DFT results

We ran DFT (PBE) on ordered Ta₀.₅Nb₀.₅P (Imm2) (+1.6% biaxial strain parallel to (001), zero out-of-plane strain) and found that its lowest optical phonon at the zone centre (negative if imaginary) is 149.3 cm⁻¹.
We ran DFT (PBEsol) on Au₂PdAg (F-43m) and found that its lowest optical phonon at the zone centre (negative if imaginary) is 109.4 cm⁻¹.
We ran DFT (PBEsol) on Ga₂AlAs₃ (Imm2) (+2% biaxial strain parallel to (001), zero out-of-plane strain) and found that its lowest optical phonon at the zone centre (negative if imaginary) is 76.53 cm⁻¹.
When ordered Zr₀.₂₅Ti₀.₇₅S₂ (Cmmm) is calculated with DFT (PBE), the lowest optical phonon at the zone centre (negative if imaginary) is 19.62 cm⁻¹.
We ran MACE-MPA-0 (machine-learned potential) on La₃RuAl₂O₉ (P4/mmm) and found that its lowest optical phonon at the zone centre (negative if imaginary) is 37.16 cm⁻¹.
When nickel dichloride (NiCl₂) (R-3m) (at the lattice parameters of NiBr₂) is calculated with vdW-DF-C09, the lowest optical phonon at the zone centre (negative if imaginary) is 170.9 cm⁻¹.
We ran DFT-LDA on Ru₃RhN (Pm-3m) and found that its lowest optical phonon at the zone centre (negative if imaginary) is -173.6 cm⁻¹.
We ran DFT (PBEsol) on VMn₂Hf (Fm-3m) and found that its lowest optical phonon at the zone centre (negative if imaginary) is 226.6 cm⁻¹.